First-principles data

When a Zn dopant on a Hf site (Zn_Hf) in HfS3 (hafnium trisulfide) (#11) (1-in-12 replacement) is calculated with optB88-vdW (remark: doubtful: it includes the strain energy of another functional's geometry), the energy of substitution is 5.5 eV. We ran optB86b-vdW on a freestanding sheet of SnCl2 (stannous chloride) (#12) (layer count 1) and found that its E_vac − E_CBM is 4.2 eV. When neutral Sr on the Sn site (Sr_Sn) (site 2 of 3) in Sn4Ga3MgSr2 (#115) (periodic cell with 30 atoms) is calculated with r2SCAN, the mean outward NN displacement Δr around the defect is 0.249 Å and the largest displacement magnitude among host-lattice atoms is 0.292 Å. When Pb6Te3SeS2 (#47) is calculated with HISS (remark: doubtful: the cell and its end members may not have kept one structure), the mixing enthalpy with respect to Pmmm Pb2TeSe and Pmmm Pb2TeS is 7.59 meV/atom. We ran HSE06 on a (110)-oriented surface of Ag3AuY2 (#99) (film thickness 7.8 Å) and found that its mean density of states in a window of roughly ±0.2 eV centred on EF is 0.563 states/eV per atom. When Y3As2Bi (#164) is calculated with MGGAC, the calculated band gap is 0.0 eV. When a (11-20)-oriented surface of AgScGe (#187) (film thickness 10.8 Å) is calculated with r²SCAN+SOC (remark: doubtful: it includes the strain energy of another functional's geometry), the surface energy γ is 1.3 J m-2. We ran PBEsol on CsRbLa2O4 (P-6m2) and found that its electron effective mass m* is 0.63 m₀.